{"formula": "Ca2TiMnO6", "sg": "P4/mmm", "xc": "PET-OMat-S (machine-learned potential)", "remark": "not the ground state", "Voigt–Reuss–Hill shear modulus [GPa]": 99.24, "polycrystalline Young's modulus (Hill) [GPa]": 245.8, "C11 [GPa]": 298.7, "C12 [GPa]": 81.39, "C13 [GPa]": 83.36, "C33 [GPa]": 314.8}
{"formula": "Al3Nb3C4", "sg": "P-3m1", "case": "at 5 GPa", "xc": "PET-OMat-S (machine-learned potential)", "mean atomic volume [Å3/atom]": 12.5}
{"formula": "LiZn", "sg": "Fd-3m", "xc": "r²SCAN", "B_0 [GPa]": 46}
{"formula": "HfMoO5", "sg": "Pmn2_1", "case": "at 6 GPa", "xc": "GGA-PBE", "m_e* [m0]": 1.03}
{"formula": "Au2GePSb", "sg": "Amm2", "xc": "GGA-PBEsol", "computed band-gap energy [eV]": 0.00}
{"formula": "Ge9Si", "sg": "R3m", "xc": "DFT-LDA", "formation energy [eV atom⁻¹]": 0.01}
{"formula": "1H-CaAlSi", "case": "+1.5% biaxial strain in the (0001) plane", "xc": "r²SCAN", "frequency of the lowest Γ-point optical mode (negative values denote imaginary frequencies) [cm^-1]": 124.0}
{"formula": "Hg2Sb2Te5", "sg": "P-3m1", "case": "+2% biaxial strain in the (0001) plane, other dimensions held", "xc": "DFT-LDA", "remark": "doubtful", "electronic density of states near the Fermi level (within about 0.2 eV) [states/eV per atom]": 0.248}
{"formula": "Mg2Zn3O5", "sg": "Imm2", "case": "+0.5% biaxial strain in the (001) plane", "xc": "r²SCAN", "hole effective mass m_h* harmonically averaged over directions [m0]": 1.275, "E(ε) − E(0) [meV/atom]": 0.231, "average in-plane normal stress (+ tensile, − compressive) [GPa]": 0.508}
{"formula": "Nb3V2CN4", "sg": "Amm2", "case": "+4.5% biaxial strain in the (010) plane", "xc": "GGA-PBEsol", "electronic density of states near the Fermi level (within about 0.2 eV) [states/eV per atom]": 0.417, "E(ε) − E(0) [meV/atom]": 83.12, "average in-plane normal stress (+ tensile, − compressive) [GPa]": 28.45}
{"formula": "Fe7Pd", "sg": "Im-3m", "xc": "MACE-MPA-0 (machine-learned potential)", "frequency of the lowest Γ-point optical mode (negative values denote imaginary frequencies) [cm^-1]": 118.5}
{"formula": "C36 TiCo2", "sg": "P6_3/mmc", "case": "-1% uniaxial strain along [0001]", "xc": "MEAM (force field)", "E(ε) − E(0) [meV/atom]": 0.931, "uniaxial stress (+ tensile, − compressive) [GPa]": -2.456}
{"formula": "K3CoZn2F9", "sg": "C2/m", "xc": "PBE+U", "net magnetic moment μ [μ_B/atom]": 0.20}
{"formula": "antifluorite dilithium oxide", "xc": "GGA-PBE", "frequency of the lowest Γ-point optical mode (negative values denote imaginary frequencies) [cm^-1]": 427.4}
{"formula": "ScH2F", "sg": "P4/mmm", "xc": "GGA-PBE", "formation energy [eV atom⁻¹]": -1.53}
{"formula": "zincblende SnGe", "xc": "MACE-MPA-0 (machine-learned potential)", "total energy with respect to the Imm2 structure [meV/atom]": -33.37}
{"formula": "10H-zinc monosulfide", "case": "+2.4% uniaxial strain along [0001]", "xc": "SevenNet-0 (machine-learned potential)", "E(ε) − E(0) [meV/atom]": 3.773, "uniaxial stress (+ tensile, − compressive) [GPa]": 2.505}
{"formula": "GeSiO4", "sg": "P6_3mc", "xc": "HSE06@PBE", "computed band-gap energy [eV]": 5.95}
{"formula": "Gd6Al23B", "sg": "I4/mmm", "xc": "PBE+U", "largest local magnetic moment (spin contribution) [Bohr magnetons]": 6.930}
{"formula": "rock-salt SnTe", "sg": "Fm-3m", "case": "+3% biaxial strain in the (001) plane", "xc": "GGA-PBE", "remark": "doubtful: the gap is so narrow that the bands may be crossed or inverted", "computed minimum direct band gap [eV]": 0.126, "expt.": "unstrained SnTe (Fm-3m): band gap 0.3 eV (0 K)"}
{"formula": "MgAuZn2", "sg": "Fm-3m", "xc": "PW91", "electronic density of states near the Fermi level (within about 0.2 eV) [states/eV per atom]": 0.191, "mean carrier speed at the Fermi energy [10⁵ m/s]": 13.99}
{"formula": "Ba2TiSnO6", "sg": "Pmm2", "case": "on the lattice of Pb2TiSnO6", "xc": "GGA-PBEsol", "mean nearest-neighbor separation [angstrom]": 2.117, "average Ba-site bond length (8 nearest neighbors) [angstrom]": 2.824}
{"formula": "Be2TaVP2", "sg": "P-6m2", "xc": "GGA-PBEsol", "ρ [g cm⁻³]": 7.499, "mean nearest-neighbor separation [angstrom]": 2.229, "lattice parameter a [angstrom]": 3.549, "c [angstrom]": 6.331, "average P-site bond length (3 nearest neighbors) [angstrom]": 2.049}
{"formula": "CoInO3", "sg": "R32", "case": "at 4 GPa", "xc": "SevenNet-l3i5 (machine-learned potential)", "mean atomic volume [Å3/atom]": 10.6}
{"formula": "FeSi-type osmium monosilicide", "xc": "r²SCAN", "Voigt–Reuss–Hill shear modulus [GPa]": 84.97, "polycrystalline Young's modulus (Hill) [GPa]": 226.4, "C11 [GPa]": 264.8, "C12 [GPa]": 205.0, "C44 [GPa]": 165.2}
{"formula": "MgGeSb2", "sg": "Pna2_1", "case": "-1% biaxial strain in the (001) plane", "xc": "PET-OMat-S+D3(BJ) (machine-learned potential)", "E(ε) − E(0) [meV/atom]": 1.563, "average in-plane normal stress (+ tensile, − compressive) [GPa]": -0.816}
{"formula": "KNbSe2", "sg": "P6_3/mmc", "case": "-3% biaxial strain in the (0001) plane, other dimensions held", "xc": "GGA-PBEsol", "E(ε) − E(0) [meV/atom]": 22.35, "average in-plane normal stress (+ tensile, − compressive) [GPa]": -5.420}
{"formula": "TaNb3V2N6", "sg": "P3m1", "xc": "r²SCAN", "lattice parameter a [angstrom]": 2.891, "c [angstrom]": 16.80, "ρ [g cm⁻³]": 8.812, "mean nearest-neighbor separation [angstrom]": 2.169, "shortest Ta nearest-neighbour distance [angstrom]": 2.205, "d_max from Ta to its first coordination shell [angstrom]": 2.207}
{"formula": "HfCoNiSi2", "sg": "I-4m2", "xc": "GGA-PBEsol", "ρ [g cm⁻³]": 8.945, "mean nearest-neighbor separation [angstrom]": 2.356}
{"formula": "PbTiN2", "sg": "R-3m", "xc": "GGA-PBEsol", "remark": "doubtful: it includes the strain energy of another functional's geometry", "formation energy [eV atom⁻¹]": -0.48}
{"formula": "Ga4P2AsSb", "sg": "Cm", "xc": "GGA-PBEsol", "formation energy [eV atom⁻¹]": -0.26}
{"formula": "PbSnSbCl", "sg": "Amm2", "xc": "DFT-LDA", "mean atomic volume [Å3/atom]": 28.8}